Relaxed structures from a DFT study of Ta(CH3)3Cl2 adsorbed on Si-terminated TaSi2(10-12) precovered with 6.5 I per nm²

They can include metastable forms and reference structures, such as a clean host or a free molecule. Learned potentials proposed many of the starting structures, and made any amorphous part.

A slab (C3Cl2H9I10Si60Ta28), relaxed in rev-vdW-DF2 with the first 45 atoms held:
112
Lattice="14.3049 0 0 -4.6427 10.6756 0 0 0 30" pbc="T T F"
Si 10.787 1.638 6
Si 6.519 2.264 6.038
Si -0.298 5.197 6
Si 9.74 5.822 6.038
Si 2.923 8.755 6
Si -1.344 9.381 6.038
Si 13.721 0.529 6.488
Si 2.636 4.087 6.488
Si 5.857 7.646 6.488
Ta 8.317 0.564 6.88
Si 4.068 1.101 6.86
Ta 11.538 4.123 6.88
Si 7.289 4.66 6.86
Ta 0.454 7.681 6.88
Si 10.509 8.218 6.86
Ta 0.257 3.004 7.31
Ta 3.478 6.563 7.31
Ta 6.698 10.121 7.31
Ta 1.67 0.107 7.74
Ta 4.891 3.665 7.74
Ta 8.112 7.224 7.74
Si 9.069 3.049 7.759
Si -2.015 6.607 7.759
Si 1.205 10.166 7.759
Si 12.182 1.921 8.132
Si 1.098 5.48 8.132
Si 4.319 9.038 8.132
Si 6.761 2.045 8.581
Si 2.493 2.671 8.62
Si 9.981 5.604 8.581
Si 5.714 6.229 8.62
Si -1.103 9.162 8.581
Si 8.935 9.788 8.62
Si 9.695 0.936 9.069
Si -1.389 4.494 9.069
Si 1.831 8.053 9.069
Si 0.042 1.508 9.442
Si 3.263 5.067 9.442
Si 6.483 8.625 9.442
Ta 4.291 0.971 9.461
Ta 7.512 4.53 9.461
Ta 10.733 8.088 9.461
Ta 10.536 3.411 9.891
Ta -0.548 6.97 9.891
Ta 2.672 10.528 9.891
Ta 11.954 0.528 10.277
Si 5.058 3.467 10.297
Ta 0.859 4.087 10.276
Si 8.264 7 10.321
Ta 4.096 7.644 10.298
Si -2.812 10.556 10.317
Si 8.195 2.318 10.684
Si 11.396 5.876 10.692
Si 0.32 9.422 10.684
Si 12.764 3.093 11.143
Si 1.707 6.613 11.144
Si 4.918 10.2 11.139
Si 2.572 2.4 11.171
Si 9.086 9.548 11.224
Si 5.889 6.04 11.296
Si 5.741 1.283 11.681
Si 8.901 4.901 11.719
Si -2.195 8.437 11.757
Ta 0.22 1.413 11.981
Ta 6.704 8.535 11.996
Ta 3.488 4.956 12.086
Si 10.394 1.887 12.208
Si -0.661 5.427 12.191
Si 2.541 9.004 12.164
Ta 3.316 0.198 12.437
Ta 6.528 3.78 12.369
Ta 9.736 7.35 12.403
Ta 7.955 0.838 12.812
Ta 11.151 4.392 12.816
Ta 0.088 7.942 12.811
Si 12.219 0.401 12.897
Si 4.148 2.587 12.923
Si 1.127 3.921 12.928
Si 4.373 7.605 12.949
Si -3.7 9.914 13.09
Si 7.405 6.301 13.283
Si 8.778 3.178 13.53
Si -2.251 6.676 13.507
Si 0.973 10.249 13.522
Si -1.124 2.969 13.736
Si 5.363 10.161 13.75
Si 2.181 6.676 13.762
I 4.901 4.171 14.743
I 9.609 8.691 15.063
I 2.808 0.854 15.222
I 6.853 0.519 15.529
I 10.09 4.041 15.531
I -0.958 7.555 15.524
I 7.018 6.509 15.855
I -0.618 2.649 16.209
I 5.903 10.232 16.24
I 2.634 6.605 16.305
H 4.154 2.332 17.656
H 3.039 3.699 17.967
Cl 6.839 3.319 18.232
C 3.685 2.94 18.443
H 5.033 6.336 18.531
H 3.038 2.289 19.055
H 6.676 6.12 19.2
C 5.604 5.979 19.409
Ta 5.127 3.906 19.708
H 5.321 6.597 20.273
H 6.945 2.308 21.038
Cl 3.372 4.534 21.091
C 6.018 2.822 21.327
H 5.303 2.077 21.715
H 6.243 3.525 22.148

A slab (C3Cl2H9I10Si60Ta28), relaxed in rev-vdW-DF2 with the first 45 atoms held:
112
Lattice="14.3049 0 0 -4.6427 10.6756 0 0 0 30" pbc="T T F"
Si 10.787 1.638 6
Si 6.519 2.264 6.038
Si -0.298 5.197 6
Si 9.74 5.822 6.038
Si 2.923 8.755 6
Si -1.344 9.381 6.038
Si 13.721 0.529 6.488
Si 2.636 4.087 6.488
Si 5.857 7.646 6.488
Ta 8.317 0.564 6.88
Si 4.068 1.101 6.86
Ta 11.538 4.123 6.88
Si 7.289 4.66 6.86
Ta 0.454 7.681 6.88
Si 10.509 8.218 6.86
Ta 0.257 3.004 7.31
Ta 3.478 6.563 7.31
Ta 6.698 10.121 7.31
Ta 1.67 0.107 7.74
Ta 4.891 3.665 7.74
Ta 8.112 7.224 7.74
Si 9.069 3.049 7.759
Si -2.015 6.607 7.759
Si 1.205 10.166 7.759
Si 12.182 1.921 8.132
Si 1.098 5.48 8.132
Si 4.319 9.038 8.132
Si 6.761 2.045 8.581
Si 2.493 2.671 8.62
Si 9.981 5.604 8.581
Si 5.714 6.229 8.62
Si -1.103 9.162 8.581
Si 8.935 9.788 8.62
Si 9.695 0.936 9.069
Si -1.389 4.494 9.069
Si 1.831 8.053 9.069
Si 0.042 1.508 9.442
Si 3.263 5.067 9.442
Si 6.483 8.625 9.442
Ta 4.291 0.971 9.461
Ta 7.512 4.53 9.461
Ta 10.733 8.088 9.461
Ta 10.536 3.411 9.891
Ta -0.548 6.97 9.891
Ta 2.672 10.528 9.891
Ta 11.954 0.527 10.276
Si 5.057 3.467 10.299
Ta 0.858 4.087 10.276
Si 8.264 6.999 10.322
Ta 4.096 7.643 10.298
Si -2.811 10.556 10.318
Si 8.196 2.318 10.684
Si 11.396 5.877 10.691
Si 0.319 9.423 10.684
Si 12.765 3.093 11.142
Si 1.707 6.612 11.145
Si 4.919 10.199 11.137
Si 2.572 2.4 11.172
Si 9.088 9.548 11.225
Si 5.891 6.039 11.295
Si 5.742 1.283 11.682
Si 8.899 4.902 11.719
Si -2.196 8.438 11.758
Ta 0.22 1.412 11.981
Ta 6.705 8.534 11.995
Ta 3.487 4.956 12.085
Si 10.396 1.886 12.208
Si -0.662 5.427 12.19
Si 2.54 9.002 12.161
Ta 3.316 0.198 12.441
Ta 6.528 3.78 12.371
Ta 9.735 7.35 12.405
Ta 7.957 0.835 12.813
Ta 11.15 4.393 12.812
Ta 0.088 7.941 12.81
Si 12.22 0.396 12.895
Si 4.149 2.587 12.924
Si 1.125 3.92 12.929
Si 4.372 7.605 12.948
Si -3.7 9.915 13.093
Si 7.404 6.301 13.289
Si 8.778 3.178 13.527
Si -2.25 6.676 13.506
Si 0.974 10.246 13.519
Si -1.134 2.959 13.733
Si 5.362 10.151 13.742
Si 2.183 6.678 13.769
I 4.889 4.191 14.732
I 9.615 8.69 15.067
I 2.835 0.867 15.237
I 6.88 0.465 15.532
I 10.094 4.065 15.526
I -0.956 7.551 15.523
I 7.025 6.505 15.869
I -0.653 2.603 16.205
I 5.903 10.2 16.232
I 2.64 6.594 16.302
H 7.014 3.461 17.16
H 5.783 2.48 18.02
H 10.031 1.9 18.109
C 6.496 3.31 18.126
H 5.945 4.237 18.353
H 10.695 3.298 19.012
C 10.019 2.435 19.075
Cl 8.534 5.214 19.485
Cl 7.494 0.684 19.567
Ta 8.007 2.951 19.619
H 10.401 1.736 19.841
C 7.525 3.154 21.693
H 6.676 3.851 21.797
H 7.258 2.198 22.163
H 8.383 3.591 22.232

A slab (C3Cl2H9I10Si60Ta28), relaxed in rev-vdW-DF2 with the first 45 atoms held:
112
Lattice="14.3049 0 0 -4.6427 10.6756 0 0 0 30" pbc="T T F"
Si 10.787 1.638 6
Si 6.519 2.264 6.038
Si -0.298 5.197 6
Si 9.74 5.822 6.038
Si 2.923 8.755 6
Si -1.344 9.381 6.038
Si 13.721 0.529 6.488
Si 2.636 4.087 6.488
Si 5.857 7.646 6.488
Ta 8.317 0.564 6.88
Si 4.068 1.101 6.86
Ta 11.538 4.123 6.88
Si 7.289 4.66 6.86
Ta 0.454 7.681 6.88
Si 10.509 8.218 6.86
Ta 0.257 3.004 7.31
Ta 3.478 6.563 7.31
Ta 6.698 10.121 7.31
Ta 1.67 0.107 7.74
Ta 4.891 3.665 7.74
Ta 8.112 7.224 7.74
Si 9.069 3.049 7.759
Si -2.015 6.607 7.759
Si 1.205 10.166 7.759
Si 12.182 1.921 8.132
Si 1.098 5.48 8.132
Si 4.319 9.038 8.132
Si 6.761 2.045 8.581
Si 2.493 2.671 8.62
Si 9.981 5.604 8.581
Si 5.714 6.229 8.62
Si -1.103 9.162 8.581
Si 8.935 9.788 8.62
Si 9.695 0.936 9.069
Si -1.389 4.494 9.069
Si 1.831 8.053 9.069
Si 0.042 1.508 9.442
Si 3.263 5.067 9.442
Si 6.483 8.625 9.442
Ta 4.291 0.971 9.461
Ta 7.512 4.53 9.461
Ta 10.733 8.088 9.461
Ta 10.536 3.411 9.891
Ta -0.548 6.97 9.891
Ta 2.672 10.528 9.891
Ta 11.954 0.528 10.277
Si 5.057 3.467 10.297
Ta 0.858 4.088 10.276
Si 8.264 7 10.321
Ta 4.095 7.644 10.299
Si -2.811 10.556 10.318
Si 8.196 2.317 10.684
Si 11.397 5.876 10.692
Si 0.319 9.422 10.684
Si 12.764 3.094 11.143
Si 1.707 6.613 11.145
Si 4.918 10.199 11.139
Si 2.572 2.4 11.17
Si 9.087 9.549 11.225
Si 5.889 6.039 11.293
Si 5.742 1.282 11.681
Si 8.902 4.901 11.718
Si -2.196 8.438 11.758
Ta 0.22 1.413 11.981
Ta 6.704 8.534 11.996
Ta 3.487 4.956 12.084
Si 10.395 1.887 12.208
Si -0.662 5.427 12.191
Si 2.54 9.004 12.161
Ta 3.315 0.199 12.441
Ta 6.529 3.78 12.368
Ta 9.736 7.351 12.404
Ta 7.956 0.837 12.812
Ta 11.151 4.392 12.816
Ta 0.088 7.942 12.811
Si 12.221 0.4 12.896
Si 4.149 2.586 12.92
Si 1.126 3.921 12.927
Si 4.369 7.607 12.951
Si -3.7 9.915 13.092
Si 7.406 6.298 13.277
Si 8.779 3.179 13.53
Si -2.251 6.677 13.508
Si 0.973 10.247 13.521
Si -1.129 2.965 13.736
Si 5.365 10.16 13.749
Si 2.179 6.673 13.769
I 4.89 4.191 14.726
I 9.616 8.694 15.068
I 2.83 0.876 15.233
I 6.866 0.499 15.526
I 10.088 4.048 15.536
I -0.961 7.557 15.523
I 7.019 6.516 15.853
I -0.631 2.629 16.203
I 5.906 10.231 16.242
I 2.611 6.541 16.307
H 7.174 3.55 17.361
H 5.528 2.933 17.732
C 6.489 3.243 18.166
H 5.052 6.906 18.485
H 6.936 2.366 18.674
H 6.654 7.446 19.078
C 5.785 6.812 19.304
Cl 8.572 5.181 19.453
Ta 6.296 4.763 19.685
Cl 4.029 4.274 19.837
H 5.303 7.192 20.225
C 6.533 4.169 21.732
H 6.277 3.1 21.83
H 7.554 4.325 22.102
H 5.83 4.738 22.362

A slab (C3Cl2H9I10Si60Ta28), relaxed in rev-vdW-DF2 with the first 45 atoms held:
112
Lattice="14.3049 0 0 -4.6427 10.6756 0 0 0 30" pbc="T T F"
Si 10.787 1.638 6
Si 6.519 2.264 6.038
Si -0.298 5.197 6
Si 9.74 5.822 6.038
Si 2.923 8.755 6
Si -1.344 9.381 6.038
Si 13.721 0.529 6.488
Si 2.636 4.087 6.488
Si 5.857 7.646 6.488
Ta 8.317 0.564 6.88
Si 4.068 1.101 6.86
Ta 11.538 4.123 6.88
Si 7.289 4.66 6.86
Ta 0.454 7.681 6.88
Si 10.509 8.218 6.86
Ta 0.257 3.004 7.31
Ta 3.478 6.563 7.31
Ta 6.698 10.121 7.31
Ta 1.67 0.107 7.74
Ta 4.891 3.665 7.74
Ta 8.112 7.224 7.74
Si 9.069 3.049 7.759
Si -2.015 6.607 7.759
Si 1.205 10.166 7.759
Si 12.182 1.921 8.132
Si 1.098 5.48 8.132
Si 4.319 9.038 8.132
Si 6.761 2.045 8.581
Si 2.493 2.671 8.62
Si 9.981 5.604 8.581
Si 5.714 6.229 8.62
Si -1.103 9.162 8.581
Si 8.935 9.788 8.62
Si 9.695 0.936 9.069
Si -1.389 4.494 9.069
Si 1.831 8.053 9.069
Si 0.042 1.508 9.442
Si 3.263 5.067 9.442
Si 6.483 8.625 9.442
Ta 4.291 0.971 9.461
Ta 7.512 4.53 9.461
Ta 10.733 8.088 9.461
Ta 10.536 3.411 9.891
Ta -0.548 6.97 9.891
Ta 2.672 10.528 9.891
Ta 11.954 0.524 10.274
Si 5.061 3.457 10.312
Ta 0.864 4.088 10.277
Si 8.265 7 10.322
Ta 4.093 7.635 10.282
Si -2.799 10.569 10.325
Si 8.184 2.313 10.692
Si 11.394 5.876 10.693
Si 0.316 9.432 10.691
Si 12.769 3.091 11.14
Si 1.698 6.633 11.137
Si 4.915 10.185 11.138
Si 2.613 2.412 11.195
Si 9.093 9.55 11.231
Si 5.873 6.02 11.32
Si 5.695 1.32 11.742
Si 8.888 4.897 11.741
Si -2.196 8.453 11.768
Ta 0.233 1.421 11.979
Ta 3.471 4.949 11.992
Ta 6.707 8.526 11.991
Si 10.403 1.876 12.198
Si -0.667 5.419 12.185
Si 2.546 8.986 12.161
Ta 6.523 3.768 12.421
Ta 9.736 7.346 12.408
Ta 3.318 0.225 12.468
Ta 7.962 0.805 12.815
Ta 11.156 4.388 12.812
Ta 0.088 7.933 12.803
Si 12.236 0.4 12.89
Si 1.138 3.92 12.916
Si 4.366 7.516 12.933
Si 4.138 2.703 13.083
Si -3.692 9.928 13.108
Si 7.375 6.302 13.312
Si 8.796 3.144 13.527
Si -2.244 6.68 13.505
Si 0.982 10.226 13.524
Si -1.128 2.967 13.737
Si 2.112 6.515 13.736
Si 5.401 10.166 13.738
I 5.413 3.589 15.116
I 9.592 8.677 15.053
I 2.821 0.75 15.276
I 7.003 0.219 15.549
I 10.064 4.072 15.521
I -0.948 7.561 15.522
I 6.902 6.601 15.841
I -0.591 2.709 16.2
I 2.569 6.144 16.209
I 6.013 10.354 16.223
H 11.035 6.693 17.487
H -3.626 10.509 17.725
H 9.417 6.16 18.042
H 8.913 10.398 18.004
C 10.386 6.564 18.368
C -4.403 10.3 18.476
H 10.873 5.828 19.035
H 0.32 0.398 19.266
Cl -1.805 8.69 19.265
Ta 10.195 8.413 19.449
Cl 7.897 8.116 19.613
C 10.317 8.382 21.592
H 9.977 7.395 21.949
H -2.973 8.565 21.967
H 9.635 9.14 22.011

A slab (C3Cl2H9I10Si60Ta28), relaxed in rev-vdW-DF2 with the first 45 atoms held:
112
Lattice="14.3049 0 0 -4.6427 10.6756 0 0 0 30" pbc="T T F"
Si 10.787 1.638 6
Si 6.519 2.264 6.038
Si -0.298 5.197 6
Si 9.74 5.822 6.038
Si 2.923 8.755 6
Si -1.344 9.381 6.038
Si 13.721 0.529 6.488
Si 2.636 4.087 6.488
Si 5.857 7.646 6.488
Ta 8.317 0.564 6.88
Si 4.068 1.101 6.86
Ta 11.538 4.123 6.88
Si 7.289 4.66 6.86
Ta 0.454 7.681 6.88
Si 10.509 8.218 6.86
Ta 0.257 3.004 7.31
Ta 3.478 6.563 7.31
Ta 6.698 10.121 7.31
Ta 1.67 0.107 7.74
Ta 4.891 3.665 7.74
Ta 8.112 7.224 7.74
Si 9.069 3.049 7.759
Si -2.015 6.607 7.759
Si 1.205 10.166 7.759
Si 12.182 1.921 8.132
Si 1.098 5.48 8.132
Si 4.319 9.038 8.132
Si 6.761 2.045 8.581
Si 2.493 2.671 8.62
Si 9.981 5.604 8.581
Si 5.714 6.229 8.62
Si -1.103 9.162 8.581
Si 8.935 9.788 8.62
Si 9.695 0.936 9.069
Si -1.389 4.494 9.069
Si 1.831 8.053 9.069
Si 0.042 1.508 9.442
Si 3.263 5.067 9.442
Si 6.483 8.625 9.442
Ta 4.291 0.971 9.461
Ta 7.512 4.53 9.461
Ta 10.733 8.088 9.461
Ta 10.536 3.411 9.891
Ta -0.548 6.97 9.891
Ta 2.672 10.528 9.891
Ta 11.954 0.527 10.276
Si 5.057 3.467 10.297
Ta 0.859 4.087 10.275
Si 8.263 7 10.322
Ta 4.096 7.644 10.298
Si -2.811 10.556 10.319
Si 8.195 2.317 10.684
Si 11.397 5.877 10.69
Si 0.319 9.422 10.685
Si 12.766 3.092 11.141
Si 1.707 6.614 11.145
Si 4.918 10.199 11.14
Si 2.572 2.399 11.171
Si 9.087 9.548 11.225
Si 5.889 6.04 11.297
Si 5.741 1.283 11.682
Si 8.9 4.902 11.716
Si -2.196 8.438 11.759
Ta 0.22 1.411 11.981
Ta 6.703 8.536 11.996
Ta 3.488 4.956 12.085
Si 10.395 1.886 12.207
Si -0.661 5.426 12.19
Si 2.541 9.004 12.165
Ta 3.314 0.198 12.443
Ta 6.527 3.78 12.371
Ta 9.734 7.349 12.405
Ta 7.955 0.838 12.813
Ta 11.152 4.392 12.809
Ta 0.088 7.941 12.812
Si 12.222 0.4 12.896
Si 4.148 2.586 12.923
Si 1.128 3.922 12.927
Si 4.372 7.605 12.949
Si -3.702 9.913 13.094
Si 7.402 6.3 13.284
Si 8.778 3.18 13.524
Si -2.251 6.675 13.505
Si 0.972 10.248 13.523
Si -1.123 2.971 13.734
Si 2.184 6.679 13.771
Si 5.367 10.168 13.751
I 4.896 4.162 14.747
I 9.611 8.684 15.069
I 2.813 0.852 15.236
I 6.858 0.51 15.53
I 10.112 4.041 15.516
I -0.959 7.543 15.526
I 6.98 6.526 15.855
I -0.635 2.653 16.206
I 5.918 10.269 16.243
I 2.642 6.591 16.3
H 7.243 3.665 17.395
H 9.921 6.311 17.883
H 8.361 2.399 18.005
C 7.648 3.182 18.301
H 8.709 7.314 18.739
H 6.803 2.715 18.838
C 9.422 6.486 18.851
Cl 10.596 3.65 19.41
Ta 8.519 4.676 19.588
H 10.201 6.78 19.579
Cl 6.432 5.7 19.666
C 8.441 4.38 21.707
H 7.561 3.761 21.955
H 9.341 3.893 22.104
H 8.311 5.356 22.204

A slab (C3Cl2H9I10Si60Ta28), relaxed in rev-vdW-DF2 with the first 45 atoms held:
112
Lattice="14.3049 0 0 -4.6427 10.6756 0 0 0 30" pbc="T T F"
Si 10.787 1.638 6
Si 6.519 2.264 6.038
Si -0.298 5.197 6
Si 9.74 5.822 6.038
Si 2.923 8.755 6
Si -1.344 9.381 6.038
Si 13.721 0.529 6.488
Si 2.636 4.087 6.488
Si 5.857 7.646 6.488
Ta 8.317 0.564 6.88
Si 4.068 1.101 6.86
Ta 11.538 4.123 6.88
Si 7.289 4.66 6.86
Ta 0.454 7.681 6.88
Si 10.509 8.218 6.86
Ta 0.257 3.004 7.31
Ta 3.478 6.563 7.31
Ta 6.698 10.121 7.31
Ta 1.67 0.107 7.74
Ta 4.891 3.665 7.74
Ta 8.112 7.224 7.74
Si 9.069 3.049 7.759
Si -2.015 6.607 7.759
Si 1.205 10.166 7.759
Si 12.182 1.921 8.132
Si 1.098 5.48 8.132
Si 4.319 9.038 8.132
Si 6.761 2.045 8.581
Si 2.493 2.671 8.62
Si 9.982 5.604 8.581
Si 5.714 6.229 8.62
Si -1.103 9.162 8.581
Si 8.935 9.788 8.62
Si 9.695 0.936 9.069
Si -1.389 4.494 9.069
Si 1.831 8.053 9.069
Si 0.042 1.508 9.442
Si 3.263 5.067 9.442
Si 6.483 8.625 9.442
Ta 4.291 0.971 9.461
Ta 7.512 4.53 9.461
Ta 10.733 8.088 9.461
Ta 10.536 3.411 9.891
Ta -0.548 6.97 9.891
Ta 2.672 10.528 9.891
Ta 11.954 0.524 10.275
Si 5.061 3.457 10.309
Ta 0.864 4.088 10.279
Si 8.266 7.001 10.322
Ta 4.093 7.637 10.284
Si -2.8 10.568 10.323
Si 8.186 2.314 10.692
Si 11.395 5.875 10.694
Si 0.316 9.431 10.691
Si 12.769 3.091 11.143
Si 1.697 6.633 11.139
Si 4.914 10.187 11.139
Si 2.611 2.41 11.192
Si 9.093 9.551 11.231
Si 5.872 6.022 11.319
Si 5.696 1.319 11.739
Si 8.892 4.897 11.739
Si -2.195 8.453 11.767
Ta 0.233 1.42 11.979
Ta 3.472 4.949 11.994
Ta 6.706 8.529 11.991
Si 10.402 1.877 12.201
Si -0.666 5.42 12.187
Si 2.546 8.988 12.162
Ta 6.526 3.77 12.413
Ta 9.737 7.348 12.407
Ta 3.319 0.224 12.463
Ta 7.961 0.81 12.816
Ta 11.158 4.388 12.817
Ta 0.089 7.934 12.806
Si 12.233 0.398 12.89
Si 1.135 3.919 12.92
Si 4.365 7.519 12.935
Si 4.137 2.698 13.073
Si -3.694 9.926 13.108
Si 7.38 6.303 13.302
Si 8.796 3.149 13.531
Si -2.246 6.68 13.504
Si 0.981 10.229 13.526
Si -1.133 2.951 13.743
Si 2.109 6.509 13.734
Si 5.39 10.158 13.738
I 5.405 3.604 15.092
I 9.602 8.681 15.062
I 2.812 0.762 15.259
I 10.062 4.087 15.529
I -0.952 7.551 15.525
I 6.989 0.246 15.551
I 6.9 6.598 15.82
I -0.601 2.652 16.207
I 2.555 6.121 16.221
I 5.992 10.346 16.222
H 4.685 1.847 17.829
H 3.416 3.1 17.993
Cl 7.231 3.161 18.467
H 4.958 6.013 18.51
C 4.119 2.454 18.55
H 6.662 5.996 19.052
H 3.519 1.783 19.187
C 5.631 5.76 19.351
Ta 5.381 3.672 19.792
H 5.349 6.388 20.209
Cl 3.486 4.215 21.023
H 7.269 2.407 21.359
C 6.274 2.833 21.549
H 5.621 2.044 21.958
H 6.365 3.62 22.317

A slab (I10Si60Ta27), relaxed in rev-vdW-DF2 with the first 45 atoms held:
97
Lattice="14.3049 0 0 -4.6427 10.6756 0 0 0 30" pbc="T T F"
Si 10.787 1.638 6
Si 6.519 2.264 6.038
Si -0.298 5.197 6
Si 9.74 5.822 6.038
Si 2.923 8.755 6
Si -1.344 9.381 6.038
Si 13.721 0.529 6.488
Si 2.636 4.087 6.488
Si 5.857 7.646 6.488
Ta 8.317 0.564 6.88
Si 4.068 1.101 6.86
Ta 11.538 4.123 6.88
Si 7.289 4.66 6.86
Ta 0.454 7.681 6.88
Si 10.509 8.218 6.86
Ta 0.257 3.004 7.31
Ta 3.478 6.563 7.31
Ta 6.698 10.121 7.31
Ta 1.67 0.107 7.74
Ta 4.891 3.665 7.74
Ta 8.112 7.224 7.74
Si 9.069 3.049 7.759
Si -2.015 6.607 7.759
Si 1.205 10.166 7.759
Si 12.182 1.921 8.132
Si 1.098 5.48 8.132
Si 4.319 9.038 8.132
Si 6.761 2.045 8.581
Si 2.493 2.671 8.62
Si 9.981 5.604 8.581
Si 5.714 6.229 8.62
Si -1.103 9.162 8.581
Si 8.935 9.788 8.62
Si 9.695 0.936 9.069
Si -1.389 4.494 9.069
Si 1.831 8.053 9.069
Si 0.042 1.508 9.442
Si 3.263 5.067 9.442
Si 6.483 8.625 9.442
Ta 4.291 0.971 9.461
Ta 7.512 4.53 9.461
Ta 10.733 8.088 9.461
Ta 10.536 3.411 9.891
Ta -0.548 6.97 9.891
Ta 2.672 10.528 9.891
Ta 11.954 0.524 10.274
Si 5.061 3.457 10.312
Ta 0.864 4.088 10.277
Si 8.265 7 10.322
Ta 4.093 7.635 10.282
Si -2.799 10.569 10.324
Si 8.184 2.314 10.693
Si 11.394 5.876 10.693
Si 0.316 9.432 10.691
Si 12.77 3.091 11.141
Si 1.698 6.633 11.137
Si 4.915 10.185 11.137
Si 2.613 2.412 11.195
Si 9.094 9.55 11.231
Si 5.873 6.02 11.32
Si 5.694 1.321 11.742
Si 8.89 4.897 11.74
Si -2.196 8.454 11.767
Ta 0.234 1.42 11.979
Ta 3.471 4.948 11.992
Ta 6.707 8.527 11.991
Si 10.403 1.875 12.2
Si -0.666 5.419 12.186
Si 2.547 8.986 12.16
Ta 6.524 3.769 12.421
Ta 9.735 7.347 12.408
Ta 3.318 0.225 12.467
Ta 7.962 0.806 12.815
Ta 11.157 4.387 12.814
Ta 0.088 7.933 12.803
Si 12.235 0.397 12.888
Si 1.136 3.918 12.917
Si 4.366 7.515 12.933
Si 4.138 2.703 13.084
Si -3.695 9.926 13.11
Si 7.376 6.303 13.31
Si 8.797 3.148 13.529
Si -2.246 6.68 13.501
Si 0.982 10.226 13.524
Si -1.134 2.951 13.739
Si 2.111 6.512 13.734
Si 5.395 10.16 13.735
I 5.416 3.588 15.115
I 9.604 8.678 15.062
I 2.819 0.758 15.27
I 7.004 0.219 15.547
I 10.066 4.093 15.526
I -0.949 7.544 15.522
I 6.892 6.605 15.832
I -0.605 2.652 16.201
I 2.566 6.13 16.206
I 6.007 10.36 16.214
